Simulation summary

Compound & Case & Functional & Remark & a$_{iso}$(¹¹B) [MHz] & b(¹¹B) (A∥ = a + 2b) [MHz] \\
\hline
hexagonal boron nitride & Si atom occupying a B lattice site complexed with a N vacancy defect, at the measured lattice, charge -1, spin 1/2, about C2 symmetry, nucleus: B with 3 N at 1.45 to 1.48 Å, 3.58 Å from the atom with the most spin & r²SCAN on HSE06 geometries & in a test radical the isotropic part was over 25% off the all-electron value & 1.45 & 1.13 \\